crystal  case  functional  ZPE correction to the adsorption energy of the unreacted adsorbed state [eV]
H-saturated Si(100)-(2×1) dimer surface, one H per dimer atom  reaction Si-H* + B2H6 → Si-B2H5* + H2 (ligand exchange on a hydrogen-ended surface), A = 1.18 nm² per surface cell  r2SCAN+rVV10  0.04